Calculated properties

TiN (space group Fm-3m), ordered alloy with Cl on 1 of 8 N sites, neutral Ti8N7Cl cell of symmetry Fm-3m, in tension along [100], other stresses relaxed by GGA-PBEsol -> true stress at 15% elongation 27.7 GPa, true stress at 17.5% elongation 27.5 GPa, true stress at 20% elongation 26.9 GPa
hydroxylated α-cristobalite SiO2(101) (single silanols, 4.9 OH/nm²), band of the symmetric Si-C stretch of CH3 bonded to Si (mixed with the symmetric Si-O stretch of O bonded to two Si; one mode per cell) at the reacting site before the step O-SiMe3* + SiCl4 → O-SiCl3* + SiMe3Cl (earlier: SiMe3(NMe2) binds at O-H and loses NMe2 as HNMe2), supercell cross-section 1.6 nm² by GGA-PBEsol (remark: not checked against measurements; less sure, as it couples to atoms that were held; rough, from few k-points) -> I_IR per cell (in-plane, x + y) 1.7 km/mol
GaP (110) surface, no adsorbates, etch step (*P)2(*PBr)GaBr → the surface without it + GaBr(g) (GaBr leaving; once the site has reacted with 1 Br2), 1.25 nm^2 surface supercell by HSE06-D3(BJ)//r2SCAN+rVV10 (remark: not checked against measurements; a spin crossing wasn't calculated; a structure isn't fully relaxed; it's only for a move to another site; its electronic state is in doubt; the saddle may be that of another motion) -> activation energy E_a 3.24 eV, energy barrier of the back reaction from the adsorbed products 1.29 eV
SnSSe(Se-Sn-S)/ZrS2 in AbC AbC stacking, SnSSe on top and its atoms listed from the bottom, atomic planes listed from the bottom, A/B/C for anions, layers strained to share one in-plane unit cell by optB86b-vdW (remark: not checked against measurements) -> electrostatic potential offset between vacuum plateaus (top minus bottom) -298.9 mV, interlayer shear mode frequency in the rigid-layer approximation 17.2 1/cm, out-of-plane rigid-layer mode frequency 35.3 1/cm
adsorbed MoO2I2 on Mo(110) with preadsorbed H at 10.7 atoms/nm², cell cross-section 1.12 nm^2 by RPBE//rev-vdW-DF2 (remark: the same calculation in rev-vdW-DF2 missed its lab check on clean surfaces; it may split as it lands) -> binding energy to the surface (negative if bound) -2.39 eV, adsorption energy difference from the bare surface (positive if weaker) 1.63 eV
monolayer of WSe2, one impact of a neutral 25 eV Xe atom, incident along the normal, aimed at a point 0.1 Å from the highest W atom, on a line that passes 1.84 Å from Se at the top and 1.87 Å from Se at the top, slab at 0 K, at the moment of the greatest force on the projectile by PBEsol on r2SCAN geometries (remark: not checked against measurements; one trajectory, not a mean) -> PE vs. resting slab + distant projectile 13.30 eV
ZB indium(III) phosphide, Sn-Be pair (Sn_In–Be_In), charge 0, Cs symmetry, local vibrational mode: the 2nd highest of 6 by PBEsol at r2SCAN's lattice -> harmonic frequency calculated in the 64-atom host supercell with one k-point 457 1/cm
AgCl(100), reaction Ag* + Cl* + HBr(g) → Ag vacancy + AgBr(g) + HCl(g) at a top Ag atom (originally bonded to 4 Cl), 1.81 nm² cell by ωB97M-V//r2SCAN+rVV10 (remark: r2SCAN+rVV10 missed its lab check on which materials etch; the whole slab distorted, so it may not be the real surface) -> overall reaction energy per atom removed 2.82 eV
AlN:Mg,Si (16.7 and 16.7 cat%, respectively), layered hexagonal structure with the layers fixed flat, Al32Mg8Si8N48 SQS supercell, one configuration, coherent with wurtzite (0001) at -3% biaxial strain by HSE06 on r2SCAN+rVV10 geometries (remark: not checked against measurements) -> total energy relative to the wurtzite-structure film 642.6 meV per formula unit
reaction MoO2Cl2* + Si* -> MoO2Cl* + SiCl* on silicon-terminated Mo3Si(110) precovered with 8.9 Si/nm², cell cross-section 1.35 nm^2 by optB88-vdW//rev-vdW-DF2 (remark: the same calculation in rev-vdW-DF2 missed its lab check on clean surfaces' barriers; the surface itself rearranges; the layer rearranges into a higher form than its reference, and a lower one may exist; a lower path, on which other bonds change too, may exist; further bonds break past the saddle) -> E_TS(covered) − E_TS(clean), both relative to the gas phase 0.63 eV
gas-phase dissociative electron attachment e⁻ + CuCl(PMe3) → Cu(PMe3) + Cl⁻ by CCSD(T)//ωB97X-D3(BJ) (remark: not checked against measurements) -> 0 K thermochemical threshold energy 1.73 eV
H2O(ads) → OH(ads) + H(ads) on Ir(211) at a F precoverage of 14.6 nm⁻², cell cross-section 1.09 nm^2 by harmonic transition-state theory on RPBE//rev-vdW-DF2 (remark: the layer rearranges into a lower form than its reference; the layer rearranges into a higher form than its reference, and a lower one may exist; the layer has a lower arrangement that the search missed; the barrier may be too high, as the path starts above the reactants' lowest state) -> log₁₀(k_−1/s⁻¹), reverse step, per site with θ = 1 for each reacting adsorbate, T = 300 °C 6.8